Computed values

formula & case & functional & remark & ΔBE(Zr 3d) vs. the interior mean of defect-free amorphous ZrO$_2$ [eV] \\
\hline
amorphous Al$_2$O$_3$ with an amorphous ZrO$_2$ overlayer & Zr atom (bonded to 5 O at 2.05 to 2.14 Å; 2.5 Å from the defect's centre; 0.9 Å into the amorphous ZrO2 from the interface) at an O vacancy (charge -1; spin moment 1 μB; 1.9 Å into the amorphous ZrO2 from the interface) in a stack & HSE06 ΔSCF & atoms' shifts narrowly missed their lab check; one small model of the interface; the mean of any spin-split line & -2.11 \\